DFT results

crystal  system  functional  remark  Gibbs free energy barrier at 25 °C (largest rise from the reactants or any preceding minimum) [kJ/mol]  log10 of the Eyring rate constant per bond (s⁻¹) at 25 °C and 1 M etchant
the aqueous cleavage of the Ge-Ge bond of Ge(GeH3)(OH)2-GeH3 (a cluster model of germanium) by water (helped by ethylenediamine)  3 further explicit waters, etchant at 1 mol/L, associative path  r²SCAN-D4/SMD//B3LYP-D4  this method missed its lab check; ωB97M-V's barriers for Ge and SiGe are far above those from measured etch rates  74.1  -0.2